Simulation summary

* La₂Rh₄ZnGa₃ in P4̄m2: DFT (r2SCAN) absorption cross section per particle volume (C_abs/V) for a small sphere immersed in water, 400 to 700 nm 16 μm²/μm³, absorption cross section per particle volume (C_abs/V) for a small sphere immersed in water, 700 to 1350 nm 5.0 μm²/μm³
* Ti₂Rh₂Sn in P4/mbm: DFT (r2SCAN) absorption cross section per particle volume (C_abs/V) for a small sphere immersed in water, 400 to 700 nm 10 μm²/μm³, absorption cross section per particle volume (C_abs/V) for a small sphere immersed in water, 700 to 1350 nm 3.7 μm²/μm³
* BaGa₃Al₄ in P4/mmm: DFT (r2SCAN) absorption cross section per particle volume (C_abs/V) for a small sphere immersed in water, 400 to 700 nm 8.6 μm²/μm³, absorption cross section per particle volume (C_abs/V) for a small sphere immersed in water, 700 to 1350 nm 2.5 μm²/μm³
* TaRuCu2 in I4/mmm: DFT (r2SCAN) absorption cross section per particle volume (C_abs/V) for a small sphere immersed in water, 400 to 700 nm 7.2 μm²/μm³, absorption cross section per particle volume (C_abs/V) for a small sphere immersed in water, 700 to 1350 nm 3.4 μm²/μm³